DFT results

CdCl2 (cadmium(II) chloride) (No. 12), Zn at the Cd position (Zn_Cd), substituted fraction x = 1/12 by PBE+D3(BJ) -> energy of substitution 0.11 eV
GaAl2N3 (R3), Fe substituting for Ga (site 1 of 2), 1 in 8 by PBE -> energy of substitution 1.99 eV
La2SnS5 (Pbam), Bi substituting for Sn, 1 in 4 by PBE -> energy of substitution 0.71 eV
TiNb2Mo4 (Cm), Sn substituting for Nb (14-fold site), 1 in 8 by LDA (remark: doubtful: it includes the strain energy of another functional's geometry) -> energy of substitution -0.18 eV
Mo3Se2Te6W (No. 156), Sb at the Te position (Sb_Te) (site 4 of 6), substituted fraction x = 1/18 by PET-MAD-S 1.6 (machine-learned potential) (remark: doubtful: it includes the strain energy of another functional's geometry) -> energy of substitution 0.78 eV
ordered W0.5Mo0.5Te2 (No. 187), Bi at the W position (Bi_W), -1.6% biaxial strain in the (0001) plane, 1/4 doping by LDA (remark: doubtful: it includes the strain energy of another functional's geometry) -> energy of substitution 2.91 eV
2H-tungsten diselenide, As at the Se position (As_Se), substituted fraction x = 1/16 by r2SCAN (remark: doubtful: it includes the strain energy of another functional's geometry) -> energy of substitution 1.61 eV
ZrGe3O8 (Immm), Hf substituting for Ge (site 2 of 2), 1 in 6 by PBEsol -> energy of substitution -5.26 eV